First-principles data

- tetragonal HfSnO4 (I-4m2): HSE06 hybrid DFT calculated direct gap Eg,dir 5.221 eV
- tetragonal RuRh4Al5 (P4/mmm): WC calculated band-gap energy 0.0 eV